* tetragonal Na₂UF₈ [No. 139], electrons: HSE06 + SOC (remark: The electrons are so heavy that they may hop rather than move in bands, which the calculation assumes) Seebeck coefficient at 600 K and a carrier concentration of 1e+18 cm⁻³ -872 μV/K, Seebeck coefficient at 600 K and a carrier concentration of 1e+19 cm⁻³ -673 μV/K, Seebeck coefficient at 600 K and a carrier concentration of 1e+20 cm⁻³ -475 μV/K, Seebeck coefficient at 600 K and a carrier concentration of 1e+21 cm⁻³ -274 μV/K
* alpha-lead fluoride, holes: r2SCAN + SOC Seebeck coefficient at 600 K and a carrier concentration of 1e+18 cm⁻³ 750 μV/K, Seebeck coefficient at 600 K and a carrier concentration of 1e+19 cm⁻³ 552 μV/K, Seebeck coefficient at 600 K and a carrier concentration of 1e+20 cm⁻³ 356 μV/K, Seebeck coefficient at 600 K and a carrier concentration of 1e+21 cm⁻³ 179 μV/K
* monoclinic TlZrF₅ [No. 14], electrons: r2SCAN + SOC Seebeck coefficient at 600 K and a carrier concentration of 1e+18 cm⁻³ -695 μV/K, Seebeck coefficient at 600 K and a carrier concentration of 1e+19 cm⁻³ -497 μV/K, Seebeck coefficient at 600 K and a carrier concentration of 1e+20 cm⁻³ -301 μV/K, Seebeck coefficient at 600 K and a carrier concentration of 1e+21 cm⁻³ -122 μV/K
* tetragonal Sr₂GaTaO₆ (strontium gallium tantalate) [No. 87], electrons: HSE06 + SOC Seebeck coefficient at 600 K and a carrier concentration of 1e+18 cm⁻³ -706 μV/K, Seebeck coefficient at 600 K and a carrier concentration of 1e+19 cm⁻³ -509 μV/K, Seebeck coefficient at 600 K and a carrier concentration of 1e+20 cm⁻³ -316 μV/K, Seebeck coefficient at 600 K and a carrier concentration of 1e+21 cm⁻³ -153 μV/K